Simulation summary

Rb2HfBr6 (P-3m1)
functional: r2SCAN+rVV10
electron effective mass: 2.40 m_e

BiIrZr (F4̄3m, No. 216)
functional: r2SCAN+rVV10
electron effective mass: 0.12 m_e